| Formula | Symmetry | Method | Remark | Excess enthalpy over a mechanical mixture of I4/mmm Rb<sub>2</sub>CaCl<sub>2</sub>I<sub>2</sub> and I4/mmm Rb<sub>2</sub>CaBr<sub>2</sub>I<sub>2</sub> [meV atom⁻¹] |
|---|---|---|---|---|
| Rb<sub>2</sub>CaBrClI<sub>2</sub> | Immm | r2SCAN+D3(BJ) | doubtful: the cell and its end members may not have kept one structure | 0.733 |